r²SCAN+rVV10 gives Hf incorporated on the Sc sublattice (Hf<sub>Sc</sub>) in SbScSr (space group I4/mmm) (substitution level 1/10) a density of states within about 0.4 eV of the Fermi level of 0.988 states/eV per atom.
PBEsol gives Ca6RuO8 (space group I4/mmm) (remark: doubtful: the average over energy may be far from the value at the Fermi level itself, and can even change the other way) a density of states within about 0.4 eV of the Fermi level of 0.264 states/eV per atom and a spin polarisation near the Fermi level of -95.81 %.
PBEsol predicts that In<sub>8</sub>Pd<sub>3</sub>PtZr<sub>4</sub> (space group I4/mmm) has a density of states within about 0.4 eV of the Fermi level of 0.456 states/eV per atom, a shear modulus (Hill average) of 47.98 GPa, a Young's modulus (Hill average) of 127.0 GPa, a highest zone-centre vibration of the computed cell of 197.5 cm⁻¹, an energy of mixing from ZrPdIn2 and ZrPtIn2 in the P4/mmm structure of -2.346 meV/atom and a Poisson's ratio (Hill average) of 0.324.
SG4 gives a neutral vacancy on the Si sublattice (V<sub>Si</sub>) in Hf<sub>4</sub>N<sub>2</sub>Si (space group Cmcm) (42 atoms per supercell) a density of states within about 0.4 eV of the Fermi level of 0.386 states/eV per atom.
HSE06 predicts that neutral Rh on the Ta site (Rh<sub>Ta</sub>) (next to 8 Rh and 4 Ta) in IrRh<sub>2</sub>Ta<sub>3</sub> (space group P4/mmm) (24 atoms per supercell) has a density of states within about 0.4 eV of the Fermi level of 0.609 states/eV per atom.
PBEsol+SOC predicts that Fe<sub>3</sub>Mg<sub>2</sub>P (space group R-3m) (remark: not the ground state) has a density of states within about 0.4 eV of the Fermi level of 0.804 states/eV per atom, a largest spin moment on one atom of 1.744 μB and a largest orbital moment on one atom, in size of 0.050 μB.
HISS gives CsK3Hf4Te8 (space group R3m) a density of states within about 0.4 eV of the Fermi level of 0.388 states/eV per atom and an energy of mixing from KHfTe2 and CsHfTe2 in the R3m structure of 8.228 meV/atom.
HSE06 gives Si incorporated on the Al sublattice (Si<sub>Al</sub>) in Al<sub>2</sub>GeNi<sub>5</sub> (space group C2/m) (substitution level 1/8) a density of states within about 0.4 eV of the Fermi level of 0.352 states/eV per atom.
rev-vdW-DF2 predicts that Ga incorporated on the Sn sublattice (Ga<sub>Sn</sub>) in PtS<sub>2</sub>SnTe<sub>2</sub> (space group P3m1) (11.1% Ga-doped) has a density of states within about 0.4 eV of the Fermi level of 0.262 states/eV per atom.
PBEsol predicts that Ge incorporated on the Al sublattice (Ge<sub>Al</sub>) (next to 8 Al and 4 Cu) in Al<sub>7</sub>Cu (space group Cm) (substitution level 1/42) has a density of states within about 0.4 eV of the Fermi level of 0.349 states/eV per atom.
PBEsol predicts that AlC<sub>2</sub>Zr<sub>3</sub> MAX phase has a density of states within about 0.4 eV of the Fermi level of 0.308 states/eV per atom.
r²SCAN+D3(BJ)-ATM predicts that a neutral vacancy on the Sn sublattice (V<sub>Sn</sub>) (site 3 of 4) in Sn<sub>7</sub>Y<sub>3</sub> (space group Cmmm) (30 atoms per supercell) has a density of states within about 0.4 eV of the Fermi level of 0.367 states/eV per atom.
r²SCAN+rVV10 predicts that Pt substituting for Ag (site 2 of 3) in Ag5Cu4 (space group C2/m) (1 in 20) has a density of states within about 0.4 eV of the Fermi level of 0.293 states/eV per atom.
WC predicts that As incorporated on the Bi sublattice (As<sub>Bi</sub>) in BiInMg<sub>2</sub> (space group P4/mmm) (substitution level 1/8) has a density of states within about 0.4 eV of the Fermi level of 0.381 states/eV per atom.
r²SCAN+SOC gives V10Ge7 (space group P-31m) a density of states within about 0.4 eV of the Fermi level of 0.726 states/eV per atom.
PBEsol predicts that Ni incorporated on the Mn sublattice (Ni<sub>Mn</sub>) (site 1 of 2) in Mn<sub>3</sub>RuS<sub>6</sub> (space group R-3) (substitution level 1/9) (remark: not the ground state) has a density of states within about 0.4 eV of the Fermi level of 0.638 states/eV per atom, a spin polarisation near the Fermi level of -16.80 %, a net spin moment of the cell of 18.97 μB and a largest spin moment on one atom of 2.367 μB.
r²SCAN+rVV10 gives N incorporated on the C sublattice (N<sub>C</sub>) in tetragonal yttrium dicarbide (space group I4/mmm) (substitution level 1/16) a density of states within about 0.4 eV of the Fermi level of 0.240 states/eV per atom.
HSE06 gives Co<sub>8</sub>NbTi<sub>3</sub> (space group Cm) a density of states within about 0.4 eV of the Fermi level of 0.898 states/eV per atom.
r²SCAN+rVV10 predicts that neutral Nb on the W site (Nb<sub>W</sub>) (site 2 of 3) in ordered Ta<sub>0.2</sub>Nb<sub>0.8</sub>W (space group P4/mmm) (40 atoms per supercell) has a density of states within about 0.4 eV of the Fermi level of 0.738 states/eV per atom.
r2SCAN gives a neutral Fe vacancy (next to 2 Fe, 6 Ni and 4 Pt) in Fe4Pt3Ni5 (space group Pm) (24-atom cell) a density of states within about 0.4 eV of the Fermi level of 0.746 states/eV per atom, a spin polarisation near the Fermi level of -58.68 %, a net spin moment of the cell of 31.7 μB and a largest spin moment on one atom of 3.199 μB.
r2SCAN gives a neutral La-on-Cu antisite in La4CuZn (space group P4/mmm) (24-atom cell) a density of states within about 0.4 eV of the Fermi level of 1.124 states/eV per atom.
r²SCAN+SOC gives a neutral In vacancy in AgCu3In (space group P-1) (30-atom cell) a density of states within about 0.4 eV of the Fermi level of 0.310 states/eV per atom.
PBEsol predicts that Zn substituting for Ni (site 3 of 4) in Sc2Ni9Ga (space group P4/mmm) (1 in 36) has a density of states within about 0.4 eV of the Fermi level of 0.915 states/eV per atom, a spin polarisation near the Fermi level of -18.43 % and a largest spin moment on one atom of 0.308 μB.
r²SCAN+SOC predicts that Zr substituting for Hf in HfTiAl2 (space group P4/mmm) (1 in 8) has a density of states within about 0.4 eV of the Fermi level of 0.734 states/eV per atom.